With HSE06 on r²SCAN geometries, we obtain for the nearest metal to an H on metal at interstitial H (charge -1) in amorphous In-Zn oxide (In:Zn = 1:1) (remark: such values missed their lab check, which had only other elements; a learned potential made the glass; some sites aren't minima in HSE06; some sites include a lasting rearrangement of the glass; most sites probably have a lower form) a mean absolute nuclear quadrupole coupling constant C_Q of indium-115 across 11 sites where that atom is indium of 264 MHz, a min abs(C_Q) for ¹¹⁵In over 11 sites where that atom is In of 154 MHz, a maximum magnitude of the ¹¹⁵In quadrupolar coupling constant C_Q over 11 In sites of 435 MHz, a 1σ width of the distribution of indium-115 quadrupolar coupling (C_Q) magnitudes over 11 In sites of 89 MHz, a mean ¹¹⁵In abs(C_Q), 5 sites bonded to 4 O and 1 H of 257 MHz and a mean ¹¹⁵In abs(C_Q), 5 sites bonded to 5 O and 1 H of 293 MHz.
With r2SCAN, we obtain for a metal with a share of the trapped electrons at an O vacancy holding one H (charge -1; with two electrons trapped on metals) in amorphous phase of In-Ga-Zn-O with 10:1:1 cation stoichiometry (remark: such values missed their lab check, which had only other elements; a learned potential made the glass; most sites may ionize in a larger cell; some sites aren't minima in HSE06; some sites include a lasting rearrangement of the glass; most sites are probably less stable than at charge +1) a mean abs(C_Q) of ¹¹⁵In bonded to 4 O (20 sites) of 228 MHz.
Calculations on a metal with a share of the trapped electrons at an O vacancy (charge 0) in amorphous In-Ga-O with In:Ga = 1:5 with HSE06 on r²SCAN geometries (remark: such values missed their lab check, which had only other elements; a learned potential made the glass; some sites include a lasting rearrangement of the glass) yield a mean absolute nuclear quadrupole coupling constant C_Q of indium-115 across 11 sites where that atom is indium of 312 MHz, a min abs(C_Q) for ¹¹⁵In over 11 sites where that atom is In of 201 MHz, a maximum magnitude of the ¹¹⁵In quadrupolar coupling constant C_Q over 11 In sites of 419 MHz, a 1σ width of the distribution of indium-115 quadrupolar coupling (C_Q) magnitudes over 11 In sites of 70 MHz, a mean abs(C_Q) of ¹¹⁵In bonded to 4 O (7 sites) of 312 MHz and a mean abs(C_Q) of ¹¹⁵In bonded to 5 O (3 sites) of 308 MHz.
With r2SCAN, we obtain for the metal atom (of those within 4 Å) whose 1s level changes most at an O vacancy (charge +2) in a-InGaZnO4 (cooling rate 3 K/ps) (remark: such values missed their lab check, which had only other elements; a learned potential made the glass; some sites include a lasting rearrangement of the glass) a mean abs(C_Q) of ¹¹⁵In bonded to 6 O (3 sites) of 228 MHz.